formula & symmetry & case & method & remark & result \\
\hline
Ag3VTe4 & No. 215 & - & AM05 & - & hole effective mass (harmonic mean over directions) 0.440 m₀; modulus of rigidity (Hill average) 9.11 GPa; aggregate Young's modulus Y (VRH) 23.83 GPa; elastic stiffness constant C11 36.77 GPa; elastic stiffness constant C12 12.58 GPa \\
KLi2VO4 & No. 121 & - & DFT (r2SCAN) & - & static dielectric constant ε_0 8.0 \\
Hg2GePbBi4 & I-4 & - & DFT (r2SCAN) & - & mean density of states in a window of roughly ±0.2 eV centred on E_F 0.200 states/eV per atom \\
Cu2ZnY2Se5 & No. 8 & - & DFT-PBEsol & doubtful & hole effective mass (harmonic mean over directions) 0.940 m₀ \\
Sc3GaO & No. 221 & - & rMS-RPBEl & - & average volume per atom 16.9 Å³ per atom \\
MgCdS2 & No. 156 & - & DFT (r2SCAN) & - & theoretical density 3.472 g/cm^3; average distance from each atom to its closest neighbor 2.474 Å; a-axis lattice constant 4.091 Å; c-axis length 6.628 Å; closest interatomic contact involving cadmium 2.531 Å \\
CuPbBi & No. 216 & - & M06-SX & - & computed E_g 0.00 eV \\
CsKH2S2 & Pm & +2% biaxial strain in the (100) plane, other dimensions held & DFT-PBEsol & - & static dielectric constant ε_0 12.3 \\
BaCoCu2O4 & No. 123 & constrained to the SrCoCu2O4 lattice & optB86b-vdW & - & mean density of states in a window of roughly ±0.2 eV centred on E_F 0.692 states/eV per atom; spin polarization near the Fermi level -76.37 %; maximum local spin moment 1.352 μ_B \\
Nb2Mo3 & R-3m & - & PET-OMAD-S (machine-learned potential) & without LO-TO splitting & highest phonon wavenumber at q = 0 (without LO–TO splitting) 237 cm-1 \\
Ir2InGa & No. 123 & - & DFT-PBEsol & - & average volume per atom 15.1 Å³ per atom \\
SrCdOTe & P63mc & - & AM05 & - & lowest optical-branch frequency at the BZ center (negative for an imaginary mode) 34.55 cm-1 \\
In2BiS & No. 166 & - & PET-OMat-S (machine-learned potential) & - & average volume per atom 27.4 Å³ per atom \\
VPd2Au & P4/mmm & +0.75% uniaxial strain along [100] & DFT (r2SCAN) & - & c-axis length 7.864 Å; theoretical density 12.66 g/cm^3; average distance from each atom to its closest neighbor 2.674 Å; smallest first-neighbour distance of gold 2.761 Å; longest Au–neighbour distance in the first coordination sphere 2.913 Å; mean lateral strain ε_lat -0.232 % \\
TiRu2Sn & No. 225 & constrained to the ZrRu2Sn lattice & DFT (LDA) & - & mean density of states in a window of roughly ±0.2 eV centred on E_F 0.205 states/eV per atom; mean magnitude of the group velocity on the Fermi surface 1.993 10⁵ m/s \\
Y3PtZn2 & No. 123 & - & BLYP & - & average volume per atom 22.9 Å³ per atom \\